Computed values

crystal, system, method, remark, result
the reaction Ni(dmap)2* → Ni(CH3N(CH3)CH2C(CH3)O)(dmap)* + H* on Al/Ni-terminated NiAl(110) precovered with 1.8 CH3CH(CH2)CH3 per nm², "1.64 nm² cell, dmap: 1-dimethylamino-2-propoxide", optB88-vdW//rev-vdW-DF2, "the same calculation in rev-vdW-DF2 missed its lab check on clean surfaces' barriers; the barrier may be far too high, as the path may not begin at the reactant's lowest pose; any barrier to entering the layer is left out", energy of the transition state relative to the gas-phase reactant -1.02 eV
elementary step SiH3N(CH3)2* → SiH2N(CH3)2* + H* on the Si termination of Mo3Si(110) at 14.8 nm⁻² F precoverage, 1.35 nm² surface supercell, r2SCAN+rVV10//rev-vdW-DF2, "the same calculation in rev-vdW-DF2 missed its lab check on clean surfaces' barriers; the surface itself rearranges; counts from the reactant's rearranged layer; the top may be too high, as its layer is in a higher form than the reactant's; may include a further rebuilding of the surface; any barrier to entering the layer is left out; the saddle is mainly another motion than the bond's breaking", energy of the transition state relative to the gas-phase reactant 0.12 eV
reaction Cu(acac)2* → Cu(acac)* + acac* on Al-terminated θ-CuAl2(001) precovered with 1.1 acac per nm², "1.83 nm² cell, acac: acetylacetonate", optB88-vdW//rev-vdW-DF2, the same calculation in rev-vdW-DF2 missed its lab check on clean surfaces' barriers; the saddle has no imaginary mode on a rigid slab, energy of the transition state relative to the gas-phase reactant -5.16 eV
the reaction HCOOH* → CHOH* + O* on Rh(111) precovered with 1.9 (EtCp) per nm², 1.57 nm² cell, r2SCAN+rVV10//rev-vdW-DF2, the same calculation in rev-vdW-DF2 missed its lab check on clean surfaces' barriers; any barrier to entering the layer is left out; the slab's lower magnetic state isn't used, energy of the transition state relative to the gas-phase reactant 0.10 eV
Cl transfer from adsorbed SiClI3 to the Ni/Si-terminated NiSi(010) surface (unit cell with b < a < c) to give SiI3* and Cl*, -, rev-vdW-DF2, "this method missed its lab check; it probably has a faster way to split; only an estimate, as no saddle converged; a reactant or product has no intact minimum", energy of the transition state relative to the gas-phase reactant -1.54 eV
reaction Ru(CH2CHCHCH2)(PhEt)* → Ru(CH2CHCHCH2)* + PhEt* on Ru(0001) precovered with 7.5 O per nm², "1.59 nm² cell, PhEt: ethylbenzene", RPBE//rev-vdW-DF2, the saddle is mainly another motion than the bond's breaking, "energy of the transition state relative to the gas-phase reactant 0.79 eV; energy of the transition state less that on the clean surface, both relative to the gas 1.11 eV"
reaction Ir(C2H4)2(acac)* → Ir(C2H4)2* + acac* on Ir(211) precovered with 2.2 Si per nm², "1.82 nm² cell, acac: acetylacetonate", rev-vdW-DF2, this method missed its lab check on clean surfaces' barriers, energy of the transition state relative to the gas-phase reactant -3.07 eV
N2H4* → NH2NH* + H* on Mo(321) precovered with 6.3 I/nm², 1.11 nm² surface supercell, r2SCAN+rVV10//rev-vdW-DF2, "the same calculation in rev-vdW-DF2 missed its lab check on clean surfaces' barriers; the barrier may be too high, as the path starts above the reactants' lowest state; any barrier to entering the layer is left out", energy of the transition state relative to the gas-phase reactant -1.00 eV
reaction MoH2Cp2* → MoHCp2* + H* on Si-terminated tetragonal MoSi2(112) precovered with 4.8 I per nm², 1.65 nm² surface supercell, RPBE//rev-vdW-DF2, "the surface itself rearranges; the layer rearranges into a higher form than its reference, and a lower one may exist; any barrier to entering the layer is left out", energy of the transition state relative to the gas-phase reactant 2.64 eV
elementary step Si3H8* ⟶ SiH3SiH2* + SiH3* on NbSi2(10-12) (Si termination) precovered with 7.8 CH3O/nm², 1.53 nm² surface supercell, RPBE//rev-vdW-DF2, "the surface itself rearranges; only an estimate, as no saddle converged", energy of the transition state relative to the gas-phase reactant 2.96 eV
the reaction Ru(EtCp)2* → Ru(EtCp)* + (EtCp)* on Al-terminated RuAl(100) precovered with 13.6 H per nm², 1.61 nm² cell, optB88-vdW//rev-vdW-DF2, the same calculation in rev-vdW-DF2 missed its lab check on clean surfaces' barriers; any barrier to entering the layer is left out; DFT didn't follow the whole path, energy of the transition state relative to the gas-phase reactant -0.43 eV
the reaction SiH4* → SiH3* + H* on Si-terminated NiSi2(111) precovered with 5.2 CH2CHCH2 per nm², 1.15 nm² cell, rev-vdW-DF2, this method missed its lab check on clean surfaces' barriers; the layer has a lower arrangement that the search missed; the surface itself rearranges; the search may have missed a lower arrangement of the layer, energy of the transition state relative to the gas-phase reactant 1.17 eV
the reaction Si3H8* → SiH3SiH2* + SiH3* on Si-terminated CoSi2(111) precovered with 2.7 Me-amd per nm², "1.49 nm² cell, Me-amd: N,N'-dimethylacetamidinate", RPBE//rev-vdW-DF2, "the layer has a lower arrangement that the search missed; the barrier may be too high, as the path starts above the reactants' lowest state; the layer rearranges into a higher form than its reference, and a lower one may exist", energy of the transition state relative to the gas-phase reactant 2.50 eV
reaction Sc(Me-amd)3* → Sc(Me-amd)2* + Me-amd* on Al/Sc-terminated Al3Sc(111) precovered with 3.4 C2H5 per nm², "2.03 nm² cell, Me-amd: N,N'-dimethylacetamidinate", RPBE//rev-vdW-DF2, the saddle has no imaginary mode on a rigid slab, "energy of the transition state relative to the gas-phase reactant 3.18 eV; energy of the transition state less that on the clean surface, both relative to the gas 2.80 eV"
the reaction RhCl3* → RhCl2* + Cl* on Al/Rh-terminated RhAl(110) precovered with 15.8 Rh per nm², 1.01 nm² cell, optB88-vdW//rev-vdW-DF2, the same calculation in rev-vdW-DF2 missed its lab check on clean surfaces' barriers; the surface itself rearranges, energy of the transition state relative to the gas-phase reactant -5.08 eV
cleavage of TaBr5* into TaBr4* + Br* on a TaSi2(10-12) slab terminated by Si and pre-covered by 6.5 CH3 per nm², 1.53 nm² surface supercell, optB88-vdW//rev-vdW-DF2, "the same calculation in rev-vdW-DF2 missed its lab check on clean surfaces' barriers; the saddle has no imaginary mode on a rigid slab; the surface itself rearranges; the layer rearranges into a higher form than its reference, and a lower one may exist; getting through the layer probably has a higher barrier", energy of the transition state relative to the gas-phase reactant -0.33 eV
elementary step SiH3CH3* → SiH2CH3* + H* on the Co/Si-terminated CoSi(100) surface precovered by 2.6 acac nm⁻², "1.56 nm² cell, acac: acetylacetonate", optB88-vdW//rev-vdW-DF2, the same calculation in rev-vdW-DF2 missed its lab check on clean surfaces' barriers; any barrier to entering the layer is left out; the top lies below the separated reactants or products, energy of the transition state relative to the gas-phase reactant -0.33 eV
elementary reaction SiH2I2* → SiH2I* + I* on Si-terminated WSi2(112) (tetragonal phase) at a preadsorbed Si coverage of 14.5 nm⁻², 1.24 nm² surface supercell, RPBE//rev-vdW-DF2, "the barrier may be far too high, as the path may not begin at the reactant's lowest pose; the search may have missed a lower arrangement of the layer", "energy of the transition state relative to the gas-phase reactant 0.38 eV; energy of the transition state less that on the clean surface, both relative to the gas -0.13 eV"
reaction Ni(CH2CHCH2)(Cp)* → Ni(Cp)* + CH2CHCH2* on Ni-terminated δ-Ni2Si(100) (axes b < a < c) precovered with 2.9 N(CH3)2 per nm², 1.05 nm² surface supercell, RPBE//rev-vdW-DF2, "the surface itself rearranges; the layer rearranges into a higher form than its reference, and a lower one may exist", energy of the transition state relative to the gas-phase reactant 2.29 eV
reaction Al(CH3)3* → Al(CH3)2* + CH3* on Al-terminated γ-TiAl(110) precovered with 17.5 F per nm², 1.37 nm² surface supercell, optB88-vdW//rev-vdW-DF2, "the same calculation in rev-vdW-DF2 missed its lab check on clean surfaces' barriers; the layer has a lower arrangement that the search missed; the barrier may be too high, as the path starts above the reactants' lowest state; the surface itself rearranges; the search may have missed a lower arrangement of the layer; may include a further rebuilding of the surface; any barrier to entering the layer is left out", energy of the transition state relative to the gas-phase reactant -0.37 eV
reaction TiCpCl3* → TiCpCl2* + Cl* on Si-terminated C54-TiSi2(111) precovered with 17.6 Ti per nm², 1.36 nm² surface supercell, r2SCAN+rVV10//rev-vdW-DF2, the same calculation in rev-vdW-DF2 missed its lab check on clean surfaces' barriers, energy of the transition state relative to the gas-phase reactant -4.57 eV
AlH(CH3)2* dissociation to AlH(CH3)* and CH3* on the Al-terminated Al3Ti(110) surface at a precoverage of 6.4 I nm⁻², 1.4 nm² surface supercell, RPBE//rev-vdW-DF2, the layer has a lower arrangement that the search missed; the surface itself rearranges; counts from the reactant's rearranged layer; any barrier to entering the layer is left out, energy of the transition state relative to the gas-phase reactant 0.80 eV
elementary step RhCl3* → Cl* + RhCl2* on an Si-terminated MnP-type RhSi(011) slab (lattice setting b < a < c) carrying 12.6 preadsorbed Si per nm², 1.58 nm² surface supercell, RPBE//rev-vdW-DF2, "the surface itself rearranges; the layer rearranges into a higher form than its reference, and a lower one may exist; the search may have missed a lower arrangement of the layer; only an estimate, as no saddle converged", energy of the transition state relative to the gas-phase reactant -4.02 eV